DFT results

[r²SCAN] H interstitial in 1:2:4 (Al:Sn:Zn) amorphous Al-Sn-Zn oxide, averaged over sites, EF = CBM, ½H2 reference (remark: a learned potential made the glass; not checked against measurements; some of its traps are shallow in r2SCAN, and may ionise in a larger cell): formation energy (charge -1) = 0.25 eV